At the HSE06 level, CuAlSiSe4 (I-4, No. 82) shows a theoretical min. direct gap of 3.180 eV. At the DD-r2SCANH level, CdZn5S4Te2 (Cm, No. 8) shows a theoretical min. direct gap of 2.203 eV. At the HSE06 level, wurtsalt ZnZrN2 (at 5 GPa) shows a theoretical min. direct gap of 3.910 eV. At the LDA level, SrK2S2 (P-3m1) shows a theoretical min. direct gap of 2.722 eV.